Simulation summary

[r2SCAN] monoclinic Ti6C5O (No. 12), (010) surface plane, film 9.1 angstroms in thickness: average nearest-neighbor distance ⟨dNN⟩ = 2.061 Å, separation of the film's two opposite outermost atomic planes = 7.604 Å, minimum atomic pair distance r_min = 2.002 Å
[r2SCAN+SOC] Ta2Mo (C2/m), (100) surface, 12.0 Å film: WF = 3.95 eV
[HSE06] YNi2Zn4, (100) thin film, ~10 Å thick, indexed on the ordered crystal's axes, outermost Zn replaced by Mg: calculated energy gap = 0.00 eV
[HSEsol] tetragonal Cu3AsSe4 (No. 121), Cd_Cu (site 1 of 2), 6.67% Cd doping (remark: doubtful: the average over energy may be far from the value at the Fermi level itself, and can even change the other way): density of states N(E) averaged over approximately EF ± 0.4 eV = 0.149 states/eV per atom
[LDA] tetragonal MgMnSn (No. 129), Zn_Mg, 1 in every 8 substituted: density of states N(E) averaged over approximately EF ± 0.4 eV = 0.617 states/eV per atom, spin polarization ratio near the Fermi energy = -33.00 %, cell spin magnetic moment = 28 μB, largest atomic spin magnetic moment = 3.823 μB
[MS1] tetragonal Ta2MoAlN2 (No. 129), neutral Mo_Ta (site 1 of 2), pure-element reservoirs, 48-atom supercell (remark: doubtful: it includes the strain energy of another functional's geometry): formation energy E_f = 1.55 eV
[MACE-MPA-0 (machine-learned potential)] orthorhombic Cs2Mn3Se4 (No. 72), Fe_Mn (site 1 of 2), 1 in every 12 substituted (remark: not the ground state): ΔE_sub = 0.85 eV
[HSE06] cubic Y2NiZn (No. 225): calculated energy gap = 0.00 eV
[SevenNet-l3i5 (machine-learned potential)] tetragonal MgPt2Ni (No. 139), (100) surface plane, film 3.9 angstroms in thickness: E_surf = 1.60 J m⁻²
[LDA] trigonal Pb2SnSTe2 (No. 156) (remark: doubtful: it includes the strain energy of another functional's geometry): heat of formation = -0.38 eV atom⁻¹
[r2SCAN+D3(BJ)] monoclinic CaAl2O4 (No. 11), Pt_Al (site 2 of 2), 12.5% Pt doping: cell spin magnetic moment = 1 μB, largest atomic spin magnetic moment = 0.546 μB
[LDA] monoclinic Sn3Ge4Se2Te5 (No. 8): heat of formation = -0.17 eV atom⁻¹